DFT results

Calculations on CuIr2Sc3 (P4/mmm, tetragonal) with GGA-PBEsol yield a Hill shear modulus of 67.40 GPa, a Young's modulus (Voigt–Reuss–Hill average) of 174.8 GPa, a C11 of 238.6 GPa, a C12 of 94.20 GPa, a C13 of 106.3 GPa and a C33 of 203.2 GPa.

Calculations on Li2NaO4Ta (C2/m, monoclinic) with GGA-PBEsol yield a Hill shear modulus of 42.11 GPa, a Young's modulus (Voigt–Reuss–Hill average) of 99.98 GPa, a largest normal-mode wavenumber at the simulation cell's Brillouin-zone center of 720.1 cm⁻¹, a Poisson's ratio (Voigt–Reuss–Hill average) of 0.187, a longitudinal wave speed c_L in a polycrystal of 4.510 km s⁻¹ and a S-wave velocity of the polycrystalline material of 2.798 km s⁻¹.

With LDA, we obtain for AsCa4ClSe2 (I4/mmm, tetragonal) a Hill shear modulus of 34.87 GPa, a Young's modulus (Voigt–Reuss–Hill average) of 85.08 GPa, a C11 of 126.0 GPa, a C12 of 17.98 GPa, a C13 of 18.35 GPa and a C33 of 97.39 GPa.

Calculations on LaPt2ScZn (I-4m2, tetragonal) with PET-OMAD-S (machine-learned potential) yield a Hill shear modulus of 11.99 GPa, a Young's modulus (Voigt–Reuss–Hill average) of 34.64 GPa, a C11 of 111.3 GPa, a C12 of 107.3 GPa, a C13 of 85.72 GPa and a C33 of 160.2 GPa.

With GGA-PBEsol, we obtain for K2Li2ZrSe4 (C2/m) a Hill shear modulus of 20.66 GPa, a Young's modulus (Voigt–Reuss–Hill average) of 51.40 GPa, a Poisson's ratio (Voigt–Reuss–Hill average) of 0.244, a longitudinal wave speed c_L in a polycrystal of 3.961 km s⁻¹ and a S-wave velocity of the polycrystalline material of 2.306 km s⁻¹.

With SevenNet-l3i5 (machine-learned potential), we obtain for HfCuGa (P-6m2) a Hill shear modulus of 35.64 GPa, a Young's modulus (Voigt–Reuss–Hill average) of 98.05 GPa, a C11 of 178.6 GPa, a C12 of 104.1 GPa, a C13 of 114.8 GPa and a C33 of 156.5 GPa.

With MACE-MPA-0 (machine-learned potential), we obtain for Al3Cu2RhZr3 (P-62m, hexagonal) a Hill shear modulus of 53.05 GPa, a Young's modulus (Voigt–Reuss–Hill average) of 137.6 GPa, a C11 of 172.1 GPa, a C12 of 69.52 GPa, a C13 of 94.04 GPa and a C33 of 158.2 GPa.

Calculations on Cs2NbRbSe3Te (Cm, monoclinic) with MACE-MPA-0 (machine-learned potential) yield a Hill shear modulus of 4.58 GPa, a Young's modulus (Voigt–Reuss–Hill average) of 12.28 GPa, a largest normal-mode wavenumber at the simulation cell's Brillouin-zone center of 296.4 cm⁻¹, a ΔE_mix vs. R3m Rb3NbSe3Te and R3m Cs3NbSe3Te of -0.014 meV atom⁻¹, a Poisson's ratio (Voigt–Reuss–Hill average) of 0.340 and a longitudinal wave speed c_L in a polycrystal of 2.184 km s⁻¹.